DFT results

Compound, Symmetry, Case, Functional, Remark, Result
gas-phase Cl-loss channel [HfCl4(PH3)]⁺ → [HfCl3(PH3)]⁺ + Cl, -, -, ωB97M-V//ωB97X-D3(BJ), not checked against measurements, dissociation energy at 0 K 1.50 eV
Ru2Al3, I4/mmm, -, PBEsol + Boltzmann transport, the same calculation in r2SCAN missed its lab check, "electron mean free path at 295 K, as ρλ over the phonon-limited resistivity (along a) 20.8 nm; electron mean free path at 295 K, as ρλ over the phonon-limited resistivity (along c) 14.0 nm; current-weighted electron mean free path at 295 K (along a) 26.1 nm; current-weighted electron mean free path at 295 K (along c) 14.3 nm"
Pd on Pt's site beside a vacancy of Se in free-standing monolayer 1T-PtSe2, -, -, hybrid DFT (HSE06), "such sites, shapes and spins missed their lab check", "distance from the Pd atom to its nearest neighbour, Se (charge -1) 2.46 Å; Bader charge of the Pd atom (charge -1) 0.23 e; distance from the Pd atom to its nearest neighbour, Se (charge -2) 2.44 Å; Bader charge of the Pd atom (charge -2) 0.18 e"
hydroxylated anatase TiO2(001) with 4.7 terminal OH/nm², -, "reaction (O)2TiCl2* + H2O → (O)2TiCl(OH)* + HCl (co-reactant's ligand exchange; following O-H* + TiCl4 → O-TiCl3* + HCl and then O-H* + O-TiCl3* → (O)2TiCl2* + HCl; the grafted Ti is bonded to two O of the surface), A = 1.28 nm² per surface cell", r2SCAN+rVV10, -, Bader charge of the reacting Ti atom at the transition state 2.24 e; Bader charge of the reacting Cl atom at the transition state -0.67 e; Bader charge of the reacting O atom at the transition state -1.23 e; Bader charge of the reacting H atom at the transition state 0.59 e
removal of one bromine atom from an isolated CH2Br molecule to leave CH2, -, -, PBE0-D3(BJ)//ωB97X-D3(BJ), not checked against measurements, bond dissociation energy at 0 K 3.46 eV
a-Ta2O5 slab with 4.7 surface OH per nm², -, "reaction C4H12NOSi* + H2O → C4H13NOSi + OH* at a full inhibitor layer of bis(dimethylamino)dimethylsilane (bound by SiMe2(NMe2)2 + H* → SiC4H12N* + C2H7N; 3.1 per nm²), A = 1.27 nm² per cell", optB88-vdW//r2SCAN+rVV10, r2SCAN+rVV10 missed its lab check on layers' densities and losses; a lower path may exist; one patch of a glass that a learned potential made; the products lie above the transition state; the slab has a lower form, activation barrier (from the adsorbed state) 0.67 eV; transition-state energy (relative to the separated reactants) 0.02 eV
bare TiN(100) surface, -, "imidazole adsorbed, A = 1.16 nm² per cell", r2SCAN+rVV10, its electronic state is in doubt, "change in the cell's dipole moment on adsorption (positive if its positive end points outward) 0.80 e Å; change in work function on adsorption -1.25 eV; zero-point correction to the adsorption energy 0.04 eV; harmonic entropy of adsorption (250 °C, 1 bar) -162 J/(mol K)"
Al, Fm-3m, "Si_Al at the 1/2⟨110⟩ edge dislocation, b = 1/2⟨110⟩, ξ ∥ ⟨112⟩, (111) glide plane, defect repeated periodically every 9.8 Å along the line", r2SCAN on PBEsol geometries, this method missed its lab check, binding energy to the dislocation (positive if they attract) 0.20 eV
gas-phase silyl group transfer between RuF5 and Si2H6 producing Ru(SiH3)F4 and SiH3F, -, -, r2SCAN-D4//ωB97X-D3(BJ), "not checked against measurements; spin-contaminated; a species has a lower, rearranged form; a species is a high-lying doublet, not what would really form", reaction enthalpy at 298 K -193.2 kJ/mol
γ-Nb4N3, I4/mmm, r2SCAN structure, LAK, -, ballistic conductance per area (across the (001) plane) 0.538 ×10¹⁵ S/m²; ballistic conductance per area (across the (100) plane) 0.753 ×10¹⁵ S/m²; ballistic conductance per area (across the (110) plane) 0.714 ×10¹⁵ S/m²; ballistic conductance per area (across the (101) plane) 0.744 ×10¹⁵ S/m²; ballistic conductance per area (across the (111) plane) 0.723 ×10¹⁵ S/m²
non-crystalline In–Ga–Zn oxide with [In]:[Ga]:[Zn] = 5:1:3, -, "In atom (bonded to 6 O at 2.05 to 2.56 Å), defect-free quenched configuration #2", LAK on r2SCAN geometries, "such values missed their lab check, which had only other elements; a learned potential made the glass", quadrupole coupling C_Q of ¹¹⁵In -193 MHz
Si3N4, P63/m, "β-Si3N4-type structure, in shear on (01-10) along [0001], other stresses relaxed", DFT (r2SCAN), -, true shear stress (at 21% shear strain) 20.4 GPa; true shear stress (at 23.1% shear strain) 21.6 GPa; true shear stress (at 23.8% shear strain) 21.7 GPa; true shear stress (at 24.5% shear strain) 21.6 GPa; true shear stress (at 24.9% shear strain) 20.9 GPa
LuSi, Cmcm, vacant Lu site (Va_Lu), RPBE + dilute-defect thermodynamics with r2SCAN vibrations, the same calculation in r2SCAN missed its lab check on diffusion in compounds, log10 of the equilibrium concentration per lattice site at 400 °C (stoichiometric crystal) -13.2; log10 of the equilibrium concentration per lattice site at 400 °C (0.2 at.% excess Lu) -24.0; log10 of the equilibrium concentration per lattice site at 400 °C (0.2 at.% excess Si) -6.3
the gas-phase dissociative electron attachment e⁻ + SiHI2 → SiI2⁻ + H, -, -, PBE0-D3(BJ)//ωB97X-D3(BJ), not checked against measurements, thermochemical threshold energy at 0 K 0.29 eV
4H-SiC, P6_3mc, "substitutional Tc impurity at the Si site (Tc_Si), h configuration on the Si sublattice, M(q = 0) = 1 μ_B, M(q = -1) = 0 μ_B", DFT (r2SCAN), -, mass-weighted displacement ΔQ between the charge states (0/-1) 0.63 amu^½ Å; largest displacement of an atom between the charge states (0/-1) 0.06 Å
single gas-phase pair of neutral Fe and Pd atoms, -, minimum-energy electronic state among those found, scalar-relativistic r2SCAN, -, highest occupied orbital energy (0.3 Å apart) -4.73 eV; highest occupied orbital energy (0.35 Å apart) -4.30 eV; highest occupied orbital energy (0.4 Å apart) -4.87 eV; highest occupied orbital energy (0.45 Å apart) -4.72 eV; highest occupied orbital energy (0.5 Å apart) -4.19 eV; highest occupied orbital energy (0.6 Å apart) -4.42 eV
gas-phase dissociative ionization e⁻ + TaMeCl → TaMe⁺ + Cl + 2 e⁻, -, -, PBE0-D3(BJ)//ωB97X-D3(BJ), not checked against measurements; a ground state's spin is unsure, thermochemical threshold energy at 0 K 11.68 eV
"amorphous WO3, OH coverage 4.1 nm⁻² (native WOx model)", -, "reaction O-H* + Ru(EtCp)2 → O-Ru(EtCp)* + EtCpH (Ru(EtCp)2 = bis(ethylcyclopentadienyl)ruthenium) at a full inhibitor layer of butylphosphonic acid (bound by BuPO3H2 + OH* → PC4H10O3* + H2O; 1.4 per nm²), 1.46 nm² surface unit cell, gas-phase pressure of 10 Pa", transition-state theory on optB88-vdW//r2SCAN+rVV10, "not checked against measurements; an upper limit; from a constrained structure, not a true saddle; one patch of a glass that a learned potential made; with estimated vibrations", log10 of the reaction probability per collision (250 °C) -5.5
H at an interstitial site in amorphous InGaZnO4 formed by cooling at 270 K/ps, -, "electron chemical potential at the CBM, ½H2 as the reservoir", DD-PBE0, a learned potential made the glass; not checked against measurements, "standard deviation over sites of the formation energy (charge +1) 0.24 eV; standard deviation over sites of the formation energy (charge -1, counting only the hydride at -1) 0.35 eV"
bare (0001) surface of α-Al2O3, -, "ordered monolayer of the phosphonic acid C6H6F9O3P (R-PO(OH)2 → RPO3H* + H*, R = 1H,1H,2H,2H-perfluorohexyl, H* on a surface anion)", r2SCAN+rVV10 on rev-vdW-DF2 geometries, "this kind of calculation missed its lab check; at one density or more, protons moved, so the layer isn't quite the equation's product; at one density or more, includes a rearrangement of the surface", "packing density with the lowest energy per molecule (out of 2.04, 2.56 and 3.41) 2.56 molecules/nm²"
decomposition step of surface-bound cyclic CH(CH3)CH2CH2CH2CH2 to cyclic C(CH3)CH2CH2CH2CH2 plus adsorbed H on Pt(111), -, -, optB88-vdW//rev-vdW-DF2, not checked against measurements, reaction energy (each species adsorbed separately) 0.07 eV
wurtzite-structure AlN with 25% of its cation sites occupied by Sc, -, "cell and ions relaxed to zero stress, single Al36Sc12N48 SQS cell", r2SCAN+rVV10, -, mean Born effective charge of Al (perpendicular to c) 2.61 e; mean Born effective charge of Al (along c) 2.73 e; mean Born effective charge of Sc (perpendicular to c) 2.98 e; mean Born effective charge of Sc (along c) 3.24 e; mean Born effective charge of N (perpendicular to c) -2.70 e; mean Born effective charge of N (along c) -2.86 e
formation of the F⁺ fragment ion from gaseous AsFCl⁺ by neutral loss of AsCl, -, -, ωB97M-V//ωB97X-D3(BJ), not checked against measurements, dissociation energy at 0 K 13.03 eV
amorphous oxide of In and Zn in the atomic ratio 2:1, -, "O atom (neighbours In at 2.17 Å (which has 6 O), In at 2.20 Å (3 O), In at 2.23 Å (6 O), In at 2.34 Å (6 O); 3.5 Å from the defect) at an O vacancy (charge 0; the missing O was bonded to 3 In; nearest metals In at 1.7 Å, In at 1.8 Å, In at 2.8 Å, In at 3.3 Å and In at 3.7 Å)", DFT (r2SCAN), not checked against measurements; a learned potential made the glass; with the core hole its sign may differ, initial-state O 1s binding-energy shift (relative to its element's mean in the defect-free film) -0.14 eV; initial-state O 1s binding-energy shift (relative to the same atom without the defect) -0.27 eV